DFT results

crystal  system  theory  remark  host strain energy at the saddle point of the hop [eV]
Al dissolved interstitially in a-Si:H with 10% H  charge +1, mean over cells  r2SCAN  a learned potential made the glass; a saddle is unconfirmed  0.11